Formula, Symmetry, Case, Method, Result
BaAs₃, C2/m, -1% [001] uniaxial strain, DFT (r2SCAN), "density of states within about 0.2 eV of the Fermi energy 0.053 states/eV per atom; strain energy Es 0.480 meV atom⁻¹; σ (uniaxial, tension positive) -0.516 GPa"
TaCoNi, Cmcm, -, DFT (r2SCAN), density of states within about 0.2 eV of the Fermi energy 0.716 states/eV per atom